Calculated properties

Compound	Space group	Method	Result
tetragonal Zn$_{3}$MoO$_{4}$	P4$_{2}$/mmc	r2SCAN+U	calculated derivative of the energy gap with respect to ln V -1.45 eV; bandgap shift per unit pressure 10.2 meV per GPa; calculated direct-gap volume deformation potential a$_{V}$ -1.44 eV; magnetic moment enhancement for a volume increase of 1% 0.50 %
tetragonal BeGeN$_{2}$	P$\bar{4}$m2	r2SCAN+rVV10	calculated derivative of the energy gap with respect to ln V -0.05 eV; bandgap shift per unit pressure 0.3 meV per GPa; calculated direct-gap volume deformation potential a$_{V}$ -0.05 eV
Cs3VTe4	Pnma	r2SCAN+rVV10	calculated derivative of the energy gap with respect to ln V 0.06 eV; bandgap shift per unit pressure -4.2 meV per GPa; calculated direct-gap volume deformation potential a$_{V}$ 0.06 eV